Computed values

Formula & Space group & Case & Theory & Result \\
\hline
ZnMoTeO$_6$ & P2$_1$2$_1$2 & (001)-oriented surface, top layer 2 O, then Mo & r2SCAN+rVV10 & cleavage energy per unit area 34.2 meV Å⁻²; directionally averaged tensile surface stress 0.1 N/m \\
Ba2P6O17 & P21 & (10-1) surface, ending in O (out of BaO) over half a plane of O, half a plane of O, P, O, Ba (out of BaO) and O & r2SCAN & theoretical E$_g$,surf 3.96 eV \\
rock-salt barium monoselenide & - & $\mathrm{Br_{Se}}$ defect & HSE06 & (0/+) donor level above the valence band 2.77 eV; (0/+) donor level below the conduction band 0.04 eV \\
LaCrSe$_3$ & Pnma & Cr–La exchange defect, charge: 0 & r2SCAN & total energy change on exchanging the positions of two nearby atoms 3.01 eV \\